r²SCAN predicts that the (11-20) surface of Sr6Pt2Au in P-31m (3.7 Å film) has a density of states within about 0.2 eV of the Fermi level of 0.588 states/eV per atom.
optB88-vdW gives the (10-10) surface of Zr3Ir2PdAl3 in P-62m (18.5 Å film) a density of states within about 0.2 eV of the Fermi level of 0.620 states/eV per atom.
HSE gives the PdRhLaSbAs (100) surface in P4/nmm, #129 (13.4 Å slab) a density of states within about 0.2 eV of the Fermi level of 0.411 states/eV per atom.
HSE gives the WHfN (11-20) surface in P3m1, #156 (6.2 Å slab) a density of states within about 0.2 eV of the Fermi level of 0.236 states/eV per atom.
HISS gives a (001)-oriented film of Ni<sub>2</sub>PtCo<sub>2</sub> (~8 Å thick ({110} of the parent tetragonal lattice), outermost Co replaced by Pd) a density of states within about 0.2 eV of the Fermi level of 0.220 states/eV per atom, a spin polarisation near the Fermi level of -2.39 % and a largest spin moment on one atom of 2.310 μB.
r2SCAN+SOC gives the RuHfSb (110) surface in F-43m, #216 (17.7 Å slab) a density of states within about 0.2 eV of the Fermi level of 0.991 states/eV per atom.
GGA-PBEsol predicts that the Rh<sub>4</sub>Sc<sub>4</sub>Y<sub>5</sub> (101) surface in I4/m, #87 (3.9 Å slab) has a density of states within about 0.2 eV of the Fermi level of 1.108 states/eV per atom.
r²SCAN gives the BiAuPtBaSb (100) surface in P2<sub>1</sub>/m, #11 (9.8 Å slab) a density of states within about 0.2 eV of the Fermi level of 0.398 states/eV per atom.